Simulation summary

Formula, Symmetry, System, Functional, Remark, Carbon-13 contact hyperfine coupling [MHz], "Dipolar part of the ¹³C hyperfine interaction, (A∥ − A_iso)/2 [MHz]", net spin within the atom's Voronoi cell [electrons]
4H-SiC, -, "Mg_Si–Mg_Si center, 4H polytype, charge +1, spin 5/2, on the hexagonal site of Si and the quasi-cubic site of Si, about Cs symmetry, nucleus: C with 3 Si at 1.84 to 1.86 Å and 1 Mg at 2.11 Å, 3.46 Å from the atom with the most spin, mean of 2 alike", PBEsol on HSE06 geometries, not a gapped ground state in this method, 4.74, 6.41, 0.358
C, Fd-3m, "N on C's site next to S on C's site, charge +2, spin 1/2, about C3v symmetry, nucleus: C with 4 C at 1.52 to 1.55 Å, 4.26 Å from the atom with the most spin, mean of 3 alike", PBEsol on HSE06 geometries, -, 15.1, 2.22, 0.020